Calculated properties

PBEsol+DMFT predicts that rock salt titanium carbide has a maximum dynamically screened moment of a d shell in the paramagnetic state of 0.045 μB, a largest unscreened (instantaneous) d-shell local moment of 1.484 μB and a m*/m_band of 1.038.